Simulation summary

RbCuAlF6 (space group Pnma) | r2SCAN+U | magnetic moment 0.00 μ_B/atom
Li2MnHfS4 (space group P2/m) | DFT (r2SCAN) | magnetic moment 0.00 μ_B/atom
Ba8In2P (space group C2/m) | DFT (r2SCAN) | magnetic moment 0.00 μ_B/atom
CuFeCrTe4 (space group P4122) | DFT (r2SCAN) | magnetic moment 0.58 μ_B/atom